Calculated properties

At the PBEsol+DMFT level, MoP2 (space group No. 36) (under 6 GPa) shows a maximum long-time d-shell magnetic moment in the paramagnetic phase of 0.029 μB, a maximum equal-time d-shell moment of 1.698 μB and a ratio of the quasiparticle effective mass to the band mass of 1.076.

According to PBEsol+DMFT, Cr5Si (space group No. 164) has a maximum long-time d-shell magnetic moment in the paramagnetic phase of 0.406 μB, a maximum equal-time d-shell moment of 2.007 μB and a ratio of the quasiparticle effective mass to the band mass of 1.357.